Computed values

At the hybrid DFT (HSE06) level, arsenic at the oxygen position in m-zirconium oxide (3-fold O site, q = +5, relaxed to an off-site As_i–V_O-like geometry) shows an interatomic distance between As and the 4th nearest of the oxygen atoms neighboring it or its starting position of 2.02 Å, an As–O bond-stretching force constant (4th closest O atom among the neighbours of As and of its original site) of 0.2 eV/Å², a d(As–Zr) for the nearest Zr atom among the neighbours of As and of its original site of 2.62 Å, a longitudinal spring constant between arsenic and its nearest zirconium atom among the neighbors of its relaxed and initial positions of 12.0 eV/Å², an interatomic distance between As and the 5th nearest of the oxygen atoms neighboring it or its starting position of 2.93 Å and an As–O bond-stretching force constant (5th closest O atom among the neighbours of As and of its original site) of 0.0 eV/Å².

At the hybrid DFT (HSE06) level, Mg on Ga's site with added H near the interface of Al2O3 on Al0.25Ga0.75N(0001) (3.5 Å deep in Al0.25Ga0.75N, interface 1, Ga-face (0001) Al0.25Ga0.75N/Al2O3) (remark: one site in one model; its depth differs with its charge) shows a total spin magnetization in charge state 0 of 0.00 μB.

At the binary-encounter-Bethe (BEB) theory on G0W0 levels//ωB97X-D3(BJ) level, gaseous Si2H5(NiPr2) (name: (diisopropylamino)disilane) (remark: not checked against measurements) shows a kiz (Maxwellian, Te = 2 eV) of 7.6e-16 m³/s, a kiz (Maxwellian, Te = 3 eV) of 6e-15 m³/s, a kiz (Maxwellian, Te = 5 eV) of 3.9e-14 m³/s and a kiz (Maxwellian, Te = 10 eV) of 2.1e-13 m³/s.

At the B3LYP-D4/C-PCM with no outer waters level, the dication [Cr(C4H5O6)(H2O)4]²⁺ in water (octahedral, quartet, ligand bound by 1 alcohol OH and 1 carboxyl O, protonated at alcohol O, carboxyl O and coordinated alcohol O; ligand, in any protonation state: L-tartrate) shows a r(Cr–O_carboxyl) of 1.923 Å, a Cr–OH bond length to the ligand's alcohol group of 1.991 Å, a shortest bond distance between chromium and an aqua ligand of 1.998 Å and a longest Cr–O(H2O) bond of 2.021 Å.

According to HISS, fluorine at an interstitial site in quartz (silicon(IV) oxide) [#154] (total spin moment of 0 μB in the +1 charge state and 1 μB in the 0 charge state, with a metastable structure in the +1 charge state) (remark: the same atoms are lower as another defect; one vibration describes it poorly; from an extrapolated curve; such values missed their lab check) has a HR factor, q = +1, starting at the q = 0 geometry of 90.

According to RPBE on rescaled r2SCAN geometries, vacancy-trapped argon in elemental tantalum [#229] (exposed to Ar at a partial pressure of 1 bar, vacancy population equilibrated, in the absence of compound formation) (remark: not checked against measurements) has a common logarithm of the equilibrium Ar-to-host atom ratio in solid solution at 100 °C of -107.3, a common logarithm of the equilibrium Ar-to-host atom ratio in solid solution at 400 °C of -61.9 and a common logarithm of the equilibrium Ar-to-host atom ratio in solid solution at 800 °C of -40.9.

At the PBEsol on HSE06 geometries level, a defect pair of hafnium at the aluminum position and oxygen at the nitrogen position in aluminium nitride (charge -1, spin 1/2, about Cs symmetry, nucleus: N with 4 Al at 1.87 to 1.94 Å, 4.12 Å from the atom with the most spin, mean of 2 alike) shows an isotropic ¹⁴N hfcc of 6.74 MHz, a ¹⁴N anisotropic hyperfine constant b (A∥ = a + 2b) of 0.82 MHz, an e²Qq/h (¹⁴N) of -0.23 MHz and a spin density integrated over the atom's Voronoi cell of 0.018 electrons.

According to optB88-vdW//rev-vdW-DF2, IrCl(CO)3 adsorbed on Si-terminated IrSi(011) (axes b < a < c) precovered with 3.8 N(CH3)2 per nm² (1.57 nm² cell) (remark: the same calculation in rev-vdW-DF2 missed its lab check on clean surfaces; it may split as it lands) has a binding energy to the surface (negative if bound) of -2.26 eV.

According to DFT-PBEsol, B diffusion along the Σ11 (113)[1-10] symmetric tilt grain boundary in bcc W (remark: the same calculation in r2SCAN missed its lab check) has a Q along [1-10] (formation + migration) of 2.33 eV, a Q along [33-2] (formation + migration) of 5.56 eV, an activation energy in the easiest direction minus the bulk value of 0.73 eV and a difference between grain-boundary and bulk activation energies plus segregation energy (lowest-barrier direction) of -3.70 eV.

According to ωB97M-V/SMD//B3LYP-D4, neutral Si–N hydrolysis of Si(NH2)2(OH)-NHSiH3 (Si3N4 cluster model) in water (associative route in pure H₂O, 4 explicit waters in addition to the reactants) (remark: this method missed its lab check; ωB97M-V's Si-N barriers are far below those from measured etch rates) has a Gibbs free energy of activation ΔG‡ at 25 °C for the greatest climb from the reactants or any previously reached minimum of 58.3 kJ mol⁻¹ and a log10 of the per-bond transition state theory rate in s⁻¹ at 25 °C in pure H2O of 2.6.

According to DFT-PBEsol, ZnO (wurtzite), Y content 12.5% of cation sites, compensating cation vacancies 6.25% of cation sites (stress-free, one Zn39Y6O48 SQS, most favourable unconstrained ferroelectric reversal path identified in a cell of 48 f.u.) (remark: not checked against measurements) has a switching barrier Eb of 56.3 meV per formula unit.

According to HSE06 on r2SCAN geometries, an O atom (bonded to 2 Ga and 1 Zn; 3.52 Å from the defect) at interstitial H (charge -1; as a hydroxyl; nearest metals Zn at 2.3 Å, Ga at 2.5 Å, Ga at 3.1 Å, Zn at 3.4 Å and Ga at 3.4 Å) in a-GaZnO (Ga:Zn = 2:1) (remark: such values missed their lab check; a learned potential made the glass; metals trap two of the electrons) has a ¹⁷O NMR quadrupolar coupling parameter C_Q of 5.62 MHz.